Within r2SCAN, Ta₄Be₂C₅ in #164 is found to have an a-axis plasma frequency of 5.97 eV, a plasma frequency ωp along b of 5.97 eV and a Drude plasma frequency for E ∥ c of 2.28 eV. Within Boltzmann equation in the hybrid HSE06, with Si's mass set to 88.9, MoSiN₄ in #160 (temperature: 300, grain: 20, mass of: Si, mass: 88.9) is found to have an average κL at 300 K (HSE06 BTE, one element's mass modified) of 122.25 W/mK, a lattice thermal conductivity along the most conductive direction at 300 K from the Boltzmann transport equation (HSE06, atomic mass of one element changed) of 133.30 W/mK, a lattice thermal conductivity along the least conductive direction at 300 K (BTE, HSE06, atomic mass of one element changed) of 116.73 W/mK, a ratio of maximum to minimum directional lattice thermal conductivity at 300 K from the Boltzmann transport equation with HSE06 and a modified atomic mass for one element of 1.14, an average κL without isotope scattering at 300 K (HSE06 BTE, one element's mass modified) of 144.71 W/mK and a mean relative phonon linewidth at 300 K (BTE, HSE06, one element's mass changed) of 0.37 %.